crystal; space group; case; method; remark; result
CaZrN2; C2/c, monoclinic; -; DFT (r2SCAN); -; bulk elastic modulus 167 GPa
Zr3Pt2CuIn2Sb; Cm; (201) surface; DFT (r2SCAN); may be polar; surface formation energy 1.61 J/m2
BiInSn2O8; Immm; (010) surface, on: anion; DFT (r2SCAN); -; E_ads(H) on an anion -1.82 eV
Zr3Si2As4(001) surface; Pmmn, orthorhombic; -; RPBE; -; ΔE_H (RPBE) -0.23 eV
Nd2O2(CN2); P-3m1; -; r2SCAN+D4; -; "modulus of rigidity (G) 21 GPa; elastic modulus 60 GPa"
Ba3BiI3; I4132, cubic; -; r2SCAN+rVV10; -; volume 49.6 Å3/atom
Ta3RhGe2C; Fd-3m; -; DFT (r2SCAN); -; "Wulff-averaged surface energy 1.99 J/m2; Wulff shape flatness 1; Wulff shape elongation 1; particle sphericity from the Wulff construction 0.97; 5 nm particle formation energy -0.337 eV per atom"
Ba4AgMo5O20; P-1, triclinic; -; r2SCAN+U; -; "density ρ 4.97 g/cc; energy above the convex hull of competing phases 32 meV atom⁻¹"
AgAu2Al3O6(010) surface; Cmcm, orthorhombic; -; DFT (r2SCAN); -; surface formation energy 1.07 J/m2
Fr2Si4O9; P63/m; -; HSEsol; -; magnetization M 0.00 μB per atom
KAuIn2SeS3; P3m1; -; r2SCAN+rVV10; -; bulk elastic modulus 56 GPa
KAlPaN3; Cmcm; -; DFT (r2SCAN); -; calculated band gap 2.30 eV
CsAl3Sb2Te2; P42/mmc, tetragonal; -; HSE06+D3; -; calculated band gap 1.70 eV
AuPaN2; R-3m, rhombohedral; -; DFT (r2SCAN); -; "density ρ 11.09 g/cc; energy above the convex hull of competing phases 149 meV atom⁻¹; cohesive energy per atom 5.95 eV per atom"
MgAg3; I4/mmm; -; DFT (r2SCAN); -; "modulus of rigidity (G) 30 GPa; elastic modulus 81 GPa"
Bi2Sb2Te3; R-3m; -; r2SCAN+D4; -; volume 33.9 Å3/atom